Calculated properties

[HISS] aluminum nitride, vacancy–Hf complex (v_N–Hf_Al), net spin 1 μB at charge +1 and 2 μB at charge 0 (remark: such barriers missed their lab check, and real ones can be far lower): classical electron capture barrier at charge +1 from the configuration coordinate diagram = 1.42 eV, Marcus-theory energy barrier to electron capture, initial charge +1 = 1.25 eV
[HISS] corundum (alumina), Al-site As (As_Al), net spin 0 μB at charge -2 and 1 μB at charge -3 (remark: one charge is never the lowest (negative U); the carrier changes its orbital on the way; such barriers missed their lab check, and real ones can be far lower): classical electron capture barrier at charge -2 from the configuration coordinate diagram = 0.15 eV, Marcus-theory energy barrier to electron capture, initial charge -2 = 0.14 eV
[HSE06] 4H-silicon carbide (space group P6₃mc, No. 186), P–Mg complex (P_C–Mg_Si), on the quasi-cubic site of C and the quasi-cubic site of Si, net spin 1 μB at charge 0 and 0 μB at charge -1 (remark: from an extrapolated curve; such barriers missed their lab check, and real ones can be far lower): Eb,p (classical, CC diagram, q = -1 before capture) = 0.26 eV
[HSE06] diamond cubic Si (space group Fd-3m), Al on Si's site next to Pt on Si's site, net spin 0 μB at charge +1 and 1 μB at charge 0 (remark: from an extrapolated curve; such barriers missed their lab check, and real ones can be far lower): classical electron capture barrier at charge +1 from the configuration coordinate diagram = 0.84 eV
[DD-r2SCAN] monoclinic zirconia, Zr-site Be (Be_Zr), net spin 0 μB at charge 0 and 1 μB at charge -1, in a metastable form at charge -1 (remark: it has rearranged away from the named sites; the same atoms are lower as another defect; one charge is never the lowest (negative U); one vibration describes it poorly; the host also self-traps holes; such barriers missed their lab check, and real ones can be far lower): Eb,p (classical, CC diagram, q = -1 before capture) = 0.63 eV
[DD-r2SCAN] bixbyite indium oxide (space group Ia-3, No. 206), In-site Mn (Mn_In), on the In site with 6 O neighbours at a mean 2.19 Å, net spin 3 μB at charge +1 and 4 μB at charge 0, in a metastable form at charge +1 (remark: the host also self-traps holes; such barriers missed their lab check, and real ones can be far lower): Eb,p (classical, CC diagram, q = 0 before capture) = 0.14 eV, Marcus hole-capture barrier, q = 0 = 0.04 eV
[r2SCAN] zircon (ZrSiO₄), H interstitial (Hᵢ), net spin 1 μB at charge 0 and 0 μB at charge -1, in a metastable form at charge 0 (remark: one charge is never the lowest (negative U); one vibration describes it poorly; such barriers missed their lab check, and real ones can be far lower): classical electron capture barrier at charge 0 from the configuration coordinate diagram = 0.02 eV, Marcus-theory energy barrier to electron capture, initial charge 0 = 0.06 eV, Eb,p (classical, CC diagram, q = -1 before capture) = 0.21 eV, Marcus hole-capture barrier, q = -1 = 0.04 eV
[HSE06] anatase (titanium dioxide), missing Ti atom (v_Ti), net spin 2 μB at charge 0 and 1 μB at charge -1, in a metastable form at charge -1 (remark: one charge is never the lowest (negative U); from an extrapolated curve; such barriers missed their lab check, and real ones can be far lower): classical electron capture barrier at charge 0 from the configuration coordinate diagram = 0.02 eV, Marcus-theory energy barrier to electron capture, initial charge 0 = 0.01 eV